DFT results

crystal	space group	case	method	remark	result	expt.
Sc2Pt3Al	R-3m	neutral O interstitial, 24-atom cell, from the pure elements	r2SCAN	-	formation energy E_f -3.1 eV	-
(010)-oriented ScZr4In surface	#65	7.1 Å film	HSE06	doubtful: it includes the strain energy of another functional's geometry	γ_surf 2.1 J/m^2	-
MgY2HfO6	#14	-	PBEsol	-	calculated max. energy gap near E_F 4.722 eV; calculated highest occupied to lowest unoccupied eigenvalue gap 4.722 eV	-
(11-20)-oriented Sr2P surface	#166	6.7 Å film	r2SCAN	-	γ_surf 0.6 J/m^2	-
(101)-oriented BaAl2Ge2 surface	#139	4.0 Å film	PBEsol	-	⟨d_NN⟩ 2.699 angstrom; slab thickness d between the centres of the outermost atoms 2.841 angstrom; closest atom–atom distance 2.553 angstrom	-
Ge3N4	-	(0001) film, about 8 Å thick, with Sb for the outermost N	PBEsol	-	ionization energy 5.2 eV	-
Nb6MoSn	#200	Pb incorporated on the Sn sublattice, 1 in 4	HSE06	doubtful: it includes the strain energy of another functional's geometry	substitution energy E_sub 1.0 eV	-
Ca3Hf2SnN6	#12	-	LDA	-	calculated E_g 1.0 eV	-
NaGaO2	-	(010) slab, about 7 Å thick, with K for the outermost Na	HSE06	-	electron affinity 2.0 eV	-
(010)-oriented Sr2GeNAs surface	#11	5.9 Å film	r2SCAN	-	ionization energy 3.0 eV	-
In2AlSb3	Pmmn	neutral F interstitial, 24-atom cell, from the pure elements	PBEsol	-	formation energy E_f -3.1 eV	-
B4PAsSb2	#121	neutral antisite Sb on the P sublattice, 40-atom cell	DD-PBE0	-	calculated max. energy gap near E_F 1.187 eV; calculated highest occupied to lowest unoccupied eigenvalue gap 1.187 eV	-
Ta	P63/mmc	(0001) surface, 9.3 Å film	r2SCAN+D3(BJ)+SOC	-	γ_surf 4.1 J/m^2	Ta (Im-3m): mean surface energy = 2.5 J/m² (solid at melting point)
In2GaAlO6	#1	neutral O vacancy (site 2 of 6), 30-atom cell	r2SCAN	-	largest host-atom relaxation distance 0.855 angstrom	-
Li2BaAsP	#42	-	HSE06	-	mixing energy relative to Li2BaAs2 and Li2BaP2 in the I4/mmm structure 8.607 meV per atom	-
TaPt3Se8	P-3m1	neutral Se vacancy (site 4 of 4), 36-atom cell	rVV10	doubtful: the cells may differ in a second way, such as a distortion that only some of them made, so their differences needn't come from the stated change	density of states within about 0.4 eV of the Fermi energy 0.307 states/eV per atom	-
(100)-oriented Co3NiCu3 surface	#107	6.2 Å film	r2SCAN	-	work function 4.4 eV	-
Ta2MoZn	#123	neutral antisite Ta on the Zn sublattice, 32-atom cell, from the pure elements	vdW-DF2	doubtful: it includes the strain energy of another functional's geometry	formation energy E_f 0.5 eV	-
BeCdZn2S4	#160	neutral antisite Zn on the Be sublattice, 32-atom cell, from the pure elements	optPBE-vdW	doubtful: it includes the strain energy of another functional's geometry	formation energy E_f 0.4 eV	-
Hf2Cr3Al	R-3m	-	HSE06	-	density of states within about 0.4 eV of the Fermi energy 0.723 states/eV per atom	-
(100)-oriented TiTaSb surface	#139	6.0 Å film	PET-MAD-S 1.6 (machine-learned potential)	-	γ_surf 1.8 J/m^2	-
MnFe3Co2	#65	-	MEAM (force field)	-	V/N 12 Å³/atom	-
(010)-oriented ScInZnSe3 surface	#11	5.8 Å film	HSE06	-	calculated E_g 1.7 eV	-
(001)-oriented α-NaHg surface	-	10.3 Å film	PET-OMat-S (machine-learned potential)	-	γ_surf 0.2 J/m^2	-
TiF	R-3m	sheet, 4 layers	r2SCAN+D3(BJ)	-	density of states within about 0.2 eV of the Fermi energy 0.327 states/eV per atom	-
HfV2P	Cmcm	(100) surface, 8.3 Å film	r2SCAN	-	γ_surf 2.8 J/m^2	-
In3Ga4As7	#146	neutral In vacancy, 28-atom cell	HSE06	-	calculated max. energy gap near E_F 0.801 eV; calculated highest occupied to lowest unoccupied eigenvalue gap 0.000 eV	-
TiGeO4	#65	Al incorporated on the Ge sublattice, 1 in 4	PBEsol	-	substitution energy E_sub -1.7 eV	-
PdZn3	#139	-	HSE06	-	density of states within about 0.2 eV of the Fermi energy 0.178 states/eV per atom; average v_F 12.83 10⁵ m/s	-
Au12Ge	#204	Cu incorporated on the Au sublattice, 4.17% Cu	r2SCAN+SOC	doubtful	density of states within about 0.4 eV of the Fermi energy 0.350 states/eV per atom	-
TiCo5Al4	#123	neutral antisite Al on the Ti sublattice, 40-atom cell, from the pure elements	PBEsol	-	formation energy E_f -0.6 eV	-
SrV3O7	#59	Nb incorporated on the vanadium sublattice (9-fold site), 1 in 12	r2SCAN+rVV10	-	calculated max. energy gap near E_F 0.687 eV; calculated highest occupied to lowest unoccupied eigenvalue gap 0.687 eV	-